Calculated properties

surface-hydroxylated m-ZrO2(-111) (4.5 OH_br/nm²), Cl atom (in Cl4Ta; bonded to Ta) of the adsorbed product of the step O-H* + TaCl5 → O-TaCl4* + HCl, adsorbate coverage of 0.75 per nm² by r2SCAN+rVV10 (remark: the product may have lower forms) -> bond distance R(Cl–Ta) 2.33 Å, height h above the top non-H atom of the adsorbate-free slab 3.4 Å